r2SCAN gives RhIrSrB$_{2}$ (I-4m2) a density of states within about 0.2 eV of the Fermi level of 0.121 states/eV per atom.
LAK predicts that CaCuMnGe2 (I-4m2) has a density of states within about 0.2 eV of the Fermi level of 0.264 states/eV per atom, a spin polarisation near the Fermi level of 23.35 % and a largest spin moment on one atom of 3.846 μB.
PBEsol predicts that HgK$_{2}$F$_{5}$ (P4/mmm) has a density of states within about 0.2 eV of the Fermi level of 0.648 states/eV per atom.
PBEsol gives Au3PS4 (P-43m) a density of states within about 0.2 eV of the Fermi level of 0.159 states/eV per atom, a shear modulus (Hill average) of 8.18 GPa, a Young's modulus (Hill average) of 23.74 GPa, an elastic constant C11 of 90.51 GPa, an elastic constant C12 of 78.09 GPa and an elastic constant C44 of 9.83 GPa.
rVV10 gives Nb$_{3}$Te$_{2}$ (I4/mmm) (+2% (001) biaxial strain) a density of states within about 0.2 eV of the Fermi level of 0.595 states/eV per atom and a mean in-plane stress, positive in tension of 4.438 GPa.
GFN1-xTB (tight binding) gives Zr$_{2}$Se (P-3m1) a density of states within about 0.2 eV of the Fermi level of 3.880 states/eV per atom and a mean Fermi velocity of 0.653 10⁵ m/s.
PBEsol gives GaInAgMg (Cm) a density of states within about 0.2 eV of the Fermi level of 0.274 states/eV per atom, a mean Fermi velocity of 9.901 10⁵ m/s, a shear modulus (Hill average) of 19.63 GPa, a Young's modulus (Hill average) of 53.01 GPa, a Drude plasma energy (mean over directions) of 6.210 eV and a resistivity times mean free path, ρλ (mean over directions) of 13.67 10⁻¹⁶ Ω m².
PBEsol gives Fe6GaGe (P4/mmm) a density of states within about 0.2 eV of the Fermi level of 0.521 states/eV per atom, a spin polarisation near the Fermi level of -58.86 %, a shear modulus (Hill average) of 85.16 GPa, a Young's modulus (Hill average) of 224.6 GPa, an elastic constant C11 of 263.8 GPa and an elastic constant C12 of 178.3 GPa.
PBEsol predicts that InCuAgSc (F-43m) has a density of states within about 0.2 eV of the Fermi level of 0.381 states/eV per atom, a mean Fermi velocity of 5.987 10⁵ m/s, a shear modulus (Hill average) of 36.41 GPa, a Young's modulus (Hill average) of 97.92 GPa, an elastic constant C11 of 124.2 GPa and an elastic constant C12 of 95.45 GPa.
PBEsol gives L12 Ni$_{3}$Mn (uniaxially strained by +2% along [001]) a density of states within about 0.2 eV of the Fermi level of 1.133 states/eV per atom, a mean Fermi velocity of 2.392 10⁵ m/s, a spin polarisation near the Fermi level of 13.15 %, a largest spin moment on one atom of 3.067 μB, an energy relative to the unstrained cell of 2.377 meV/atom and a uniaxial stress, positive in tension of 3.654 GPa. In the lab, unstrained Ni3Mn (Pm-3m) shows an ordered moment of 3.18 μB (for Mn, ordered alloy, average Mn moment).
PBEsol gives Cu$_{2}$LiP$_{2}$ (I4/mmm) a density of states within about 0.2 eV of the Fermi level of 0.189 states/eV per atom, a shear modulus (Hill average) of 40.19 GPa, a Young's modulus (Hill average) of 106.7 GPa, an elastic constant C11 of 169.5 GPa, an elastic constant C12 of 42.42 GPa and an elastic constant C13 of 74.39 GPa.
r2SCAN predicts that HfTe (P-6m2) (at 2 GPa) has a density of states within about 0.2 eV of the Fermi level of 0.108 states/eV per atom.
LDA predicts that Rh$_{2}$FeTa (P4/mmm) (constrained to the TaRuRh$_{2}$ lattice) has a density of states within about 0.2 eV of the Fermi level of 0.961 states/eV per atom, a mean Fermi velocity of 3.429 10⁵ m/s, a spin polarisation near the Fermi level of -10.49 % and a largest spin moment on one atom of 1.583 μB.
BEEF-vdW gives CrMoNi8 (P4/m) a density of states within about 0.2 eV of the Fermi level of 1.244 states/eV per atom.
HSE06 predicts that Mo$_{4}$C$_{3}$ (I4/mmm) has a density of states within about 0.2 eV of the Fermi level of 0.377 states/eV per atom.
SOGGA predicts that NbTaSi$_{3}$As (Cm) has a density of states within about 0.2 eV of the Fermi level of 0.556 states/eV per atom.